{"compound": "AuMgMnTe₆", "space_group": "Pca2₁", "method": "r2SCAN", "largest atomic moment [μB]": 4.32, "magnetisation [T]": 0.00, "size of the spin polarisation at Fermi level [%]": 0.00, "lead of parallel spins over the best other order [meV per magnetic atom]": -22}
{"compound": "LaNi2Zn3", "space_group": "P6/mmm", "system": "(10-10) surface", "method": "r2SCAN", "adsorption energy of N by r2SCAN [eV]": -1.49}
{"compound": "Co2IrPd6Pt", "space_group": "P4/mmm", "method": "r2SCAN", "formation energy [eV/atom]": 0.00}
{"compound": "2H-NbTe₂", "system": "(0001) surface", "method": "r²SCAN+rVV10", "work function [eV]": 5.24}
{"compound": "Co₂Fe₃Th", "space_group": "P6/mmm", "method": "r2SCAN", "largest atomic moment [μB]": 2.79, "magnetisation [T]": 1.31, "size of the spin polarisation at Fermi level [%]": 59, "lead of parallel spins over the best other order [meV per magnetic atom]": 113}
{"compound": "BeI₃In", "space_group": "Pmma", "method": "r²SCAN+rVV10", "net magnetic moment [μB/atom]": 0.00}
{"compound": "BaCdMgTe₃", "space_group": "Cmcm", "method": "r2SCAN", "volume [Å³/atom]": 32.9}
{"compound": "BaCo2P2", "space_group": "I4/mmm", "method": "r2SCAN", "remark": "the magnetic order is undecided", "net magnetic moment [μB/atom]": 0.21}
{"compound": "AlNi₂Si", "space_group": "P6₃/mmc", "system": "slab: large", "method": "r2SCAN", "remark": "−0.69 eV on another face", "adsorption energy of H by r2SCAN [eV]": -0.45}
{"compound": "O₆Ti₂V", "space_group": "P4₂/mnm", "method": "r²SCAN+U+rVV10", "formation energy [eV/atom]": -3.01}
{"compound": "Ca₃Pb₄S₇", "space_group": "R3", "method": "HSE06", "theoretical least direct gap [eV]": 2.40}
{"compound": "O₁₄V₆W", "space_group": "P4₂/mnm", "method": "r2SCAN", "bulk modulus [GPa]": 235}
{"compound": "MgGaS2Cl", "space_group": "P-3m1", "method": "r²SCAN+rVV10", "bulk modulus [GPa]": 35}
{"compound": "Cl₂Zn", "space_group": "P-3m1", "method": "HSE06+D3", "formation energy [eV/atom]": -1.33, "observed": "Cl2Zn (phase not stated): formation enthalpy -415.89 kJ/mol (298 K)"}
{"compound": "KO₄Tc", "space_group": "Pbcn", "system": "(101) surface", "method": "r²SCAN+rVV10", "surface energy [J/m2]": 0.26}
{"compound": "ScAl3O6", "space_group": "Pna21", "method": "r2SCAN", "shear modulus [GPa]": 86, "Young's modulus [GPa]": 222}
{"compound": "PdPtRu₈", "space_group": "R3m", "system": "(0001) surface", "method": "r2SCAN", "remark": "on the Pd side of (0001), next to Pd", "barrier to splitting gaseous H2 in r2SCAN [eV]": 0.02, "barrier to splitting adsorbed H2 in r2SCAN [eV]": 0.13, "transition-state energy for splitting H2 in r2SCAN [eV]": 0.02, "energy of H2's fragments side by side in r2SCAN [eV]": -0.67}
{"compound": "Al₂BO₆Y", "space_group": "P2₁/c", "method": "r2SCAN", "net magnetic moment [μB/atom]": 0.00}
{"compound": "F₆InTlZn", "space_group": "Pnma", "method": "HSE06", "theoretical least direct gap [eV]": 5.71, "theoretical band gap with spin-orbit coupling [eV]": 5.62}
{"compound": "KSr2YPtZn3", "space_group": "P3m1", "method": "r²SCAN+rVV10", "volume [Å³/atom]": 32.6}
{"compound": "KSr2Ni5Ge5", "space_group": "P4/nmm", "method": "r²SCAN+rVV10", "volume [Å³/atom]": 18.8}
{"compound": "Cs₂S₃Sn₂", "space_group": "P6₃/mmc", "method": "r²SCAN+rVV10", "theoretical least direct gap [eV]": 2.22}
{"compound": "MgO₂Zn", "space_group": "Cmmm", "system": "interstitial He", "method": "SCAN", "remark": "in a cell of 16 atoms", "binding energy of one added He atom [eV]": -0.89, "volume that one added He atom takes up [Å³]": 2.5}
{"compound": "Cs2NaYBr6", "space_group": "R-3m", "system": "(11-20) surface", "method": "r2SCAN", "surface energy [J/m2]": 0.15}
{"compound": "CsC8", "space_group": "Fddd", "method": "r2SCAN", "density [g/cm³]": 2.99, "energy above competing phases [meV/atom]": -23, "cohesive energy [eV/atom]": 6.92, "states at Fermi level [per eV per atom]": 0.19}
{"compound": "As₂Hf₂PdRu", "space_group": "I-42d", "system": "interstitial He", "method": "r2SCAN", "binding energy of one added He atom [eV]": -1.08, "volume that one added He atom takes up [Å³]": 2.6, "change of the cell's net moment with one He atom added [μB]": 0.00}
{"compound": "Ge₂LaRu₂", "space_group": "I4/mmm", "system": "(001) surface, another cut", "method": "PBEsol", "surface energy [J/m2]": 1.34}
{"compound": "MnN₄U₂", "space_group": "I4/mmm", "system": "neutral N vacancy, N-rich", "method": "r2SCAN", "formation energy [eV]": 2.02}
{"compound": "AgOPTh", "space_group": "R-3m", "system": "elements: metals", "method": "r2SCAN", "energy of the cheapest swap of two unlike atoms [eV]": 3.78}
{"compound": "alpha-AlHO₂", "method": "r2SCAN", "formation energy [eV/atom]": -2.50, "observed": "formation enthalpy -1001.3 kJ/mol (diaspore, 298.15 K)"}
{"compound": "AuCa₂ClO₂", "space_group": "R-3m", "method": "r2SCAN", "formation energy [eV/atom]": -2.36}
{"compound": "O₃₁Ti₁₆", "space_group": "C2/m", "method": "r2SCAN", "shear modulus [GPa]": 55, "Young's modulus [GPa]": 149}